* orthorhombic ordered Ta₀.₅Nb₀.₅As (Imm2, orthorhombic), Ti_Ta, 11.1% Ti doping, +0.5% biaxial strain in the (001) plane ({001} in the parent tetragonal cell): r²SCAN calculated energy gap between occupied and unoccupied states 0.000 eV
* trigonal Cd₆S₃Se₂Te (P3m1, trigonal): WC calculated energy gap between occupied and unoccupied states 0.000 eV
* trigonal CdZn₅O₆ (P3m1, trigonal), Cl_O (site 4 of 6), 1 in every 18 substituted: GGA-PBE calculated energy gap between occupied and unoccupied states 0.000 eV
* trigonal SnGe₂SeTe₂ (P3m1, trigonal), Sb_Ge (3-fold site), 1 in every 8 substituted: PW91 calculated energy gap between occupied and unoccupied states 0.000 eV
* monoclinic PtPdSe₄ (P2₁/c, monoclinic), Cu_Pd, 1 in every 4 substituted: rev-vdW-DF2 calculated energy gap between occupied and unoccupied states 0.000 eV
* cubic PtSnSe (P2₁3, cubic), Bi_Sn, 1 in every 8 substituted: GGA-PBE calculated energy gap between occupied and unoccupied states 0.000 eV
* W3MoO12 (P4mm), V substituting for W (site 3 of 3), 1 in 6: GGA-PBE calculated energy gap between occupied and unoccupied states 0.000 eV
* In2Ga2Se3Te (P1), under +1% of biaxial strain in the (100) plane (on the ordered crystal's own axes): rev-vdW-DF2 calculated energy gap between occupied and unoccupied states 0.132 eV
* Mg2HgS2Se (P3m1), Bi substituting for Se, 1 in 4: GGA-PBEsol (remark: doubtful: the moment doesn't fit the electron count, so bands are partly filled on this k-mesh) calculated energy gap between occupied and unoccupied states 0.000 eV
* GeSb₂S₂Te₂, S_Te× (next to 3 Sb) in a sheet, supercell size: 28 atoms: HSE06@PBE calculated energy gap between occupied and unoccupied states 0.058 eV
* orthorhombic Y₂Sc₂AlPN₄ (Imm2, orthorhombic): BLYP calculated energy gap between occupied and unoccupied states 0.057 eV
* orthorhombic ScPb₂TaO₆ (Amm2, orthorhombic), Cu_Pb, 1 in every 8 substituted: GGA-PBE calculated energy gap between occupied and unoccupied states 1.497 eV
* Sn2GeSi5 (Cm), neutral Si vacancy (site 3 of 3), 32-atom cell: r²SCAN calculated energy gap between occupied and unoccupied states 0.000 eV
* trigonal ordered Ge₀.₆₂₅Si₀.₃₇₅ (P3m1, trigonal), Sb_Si (site 3 of 3), Sb doping level: 16.7%: LDA calculated energy gap between occupied and unoccupied states 0.000 eV
* orthorhombic ordered Sn₀.₅Si₀.₅O₂ (Cmmm, orthorhombic), Bi_Sn, 1 in every 4 substituted: r²SCAN calculated energy gap between occupied and unoccupied states 0.000 eV
* trigonal Ga₃As₂Sb (P3m1, trigonal), Sn_Ga (site 1 of 6), Sn doping level: 16.7%: PBEsol+D3 calculated energy gap between occupied and unoccupied states 0.000 eV
* monoclinic ordered Hf₀.₇₅Zr₀.₂₅Se₁.₂₅Te₀.₇₅ (Pm, monoclinic): HSE calculated energy gap between occupied and unoccupied states 0.000 eV
* CdTe, Cdᵢ×, supercell size: 32 atoms: GGA-PBE calculated energy gap between occupied and unoccupied states 0.186 eV
* trigonal ZrSSe (P3m1, trigonal), V_S× (site 1 of 3), supercell size: 36 atoms: r²SCAN+rVV10 (remark: doubtful: the moment doesn't fit the electron count, so bands are partly filled on this k-mesh) calculated energy gap between occupied and unoccupied states 0.000 eV
* trigonal ordered Ga₁.₅Al₀.₅NP (P3m1, trigonal), C_N (next to 3 Al and 1 Ga), 1 in every 8 substituted: HSE calculated energy gap between occupied and unoccupied states 0.000 eV
* trigonal GeSi₅ (P-3m1, trigonal), In_Ge, 1 in every 8 substituted: GGA-PBEsol (remark: doubtful: the moment doesn't fit the electron count, so bands are partly filled on this k-mesh) calculated energy gap between occupied and unoccupied states 0.000 eV
* Cd6SSe3Te2 (P3m1), P substituting for Te (site 2 of 2), 1 in 6: optB88-vdW calculated energy gap between occupied and unoccupied states 0.000 eV
* monoclinic ordered In₀.₂Ga₀.₈P₀.₈Sb₀.₂ (Cm, monoclinic), In_Ga× (site 2 of 4), supercell size: 30 atoms: GGA-PBE calculated energy gap between occupied and unoccupied states 0.000 eV
* ZrSnS4 (P3m1), Sb substituting for S (site 3 of 4), 25% Sb: r²SCAN+rVV10 calculated energy gap between occupied and unoccupied states 0.000 eV